Computed values

Compound; Symmetry; System; Functional; Remark; Defect formation energy [eV]
NbCo₇; Fm3̄m; neutral Co-on-Nb antisite defect, 32-atom host supercell, Nb-rich regime; MACE-MPA-0 (machine-learned potential); -; 0.17
YPtAu₂; I4̄m2; neutral interstitial Pt, 36-atom host supercell, chemical potentials taken from the elemental phases; r2SCAN-L; doubtful: it includes the strain energy of another functional's geometry; 2.51